Computed values

the calcium scandium copper silicide CaScCu2Si2 [P-3m1, #164] was studied in MACE-MPA-0 (machine-learned potential), where its bulk modulus equals 64 GPa.
the Hf-Ta-Nb-Ir compound HfTaNbIr [F-43m, #216] was studied in hybrid DFT (HSE06), where its bulk modulus equals 217 GPa.
the Zr-Au-Al compound ZrAuAl [P-6m2, #187] was studied in PET-OMAD-S (machine-learned potential), where its bulk modulus equals 124 GPa.
KGaSiS4 [I-4] was studied in MACE-MPA-0 (machine-learned potential), where its bulk modulus equals 25 GPa.
the Hf-Zr-Cu compound HfZr4Cu [P4/mmm, #123] was studied in hybrid DFT (HSE06), where its bulk modulus equals 101 GPa.
the La-Sc-Ga compound LaSc2Ga3 [P4/mmm, #123] was studied in DFT (PBEsol), where its bulk modulus equals 75 GPa.
Within PET-OMat-S (machine-learned potential), Ti3VAl2C2 [P3m1] is found to have a bulk modulus of 139 GPa.
Rb2Ga2SeTe3 [C2, #5] was studied in SevenNet-l3i5 (machine-learned potential), where its bulk modulus equals 17 GPa.